Calculated properties

Calculations on Sn2CrO6 (space group Pbcn, No. 60) with r2SCAN+U+rVV10 yield a mean atomic volume of 11 A^3/atom.
Calculations on NbGdSiN4 (space group P21/c, No. 14) with r2SCAN+rVV10 (remark: the magnetic order is undecided) yield a net magnetic moment μ of 1.0 μB per atom.
Calculations on Sn3GaS7 (space group R-3, No. 148) with r2SCAN+rVV10 yield a heat of formation of -0.5 eV atom⁻¹.
Calculations on Zn2V2O7 (space group P-1) with r2SCAN yield a calculated lowest direct bandgap of 3.12 eV.